* aqueous [VF(OH)2(H2O)3], octahedral, triplet: ωB97M-V/SMD//B3LYP-D4 with no outer waters net atomic charge of vanadium from intrinsic atomic orbitals 1.44 e, q_IAO(F ligand) -0.70 e, average intrinsic atomic orbital (IAO) charge per coordinated water molecule 0.14 e, mean partial charge per coordinated hydroxide in the intrinsic atomic orbital basis -0.57 e, max q_IAO(H) 0.434 e, unpaired spin population on the V atom 1.98